1. CsRbZrF6 in P-3m1, no. 164, P-3m1 chemical order, 100% hetero-pairs: DFT-PBEsol (remark: doubtful) electron effective mass 2.86 electron masses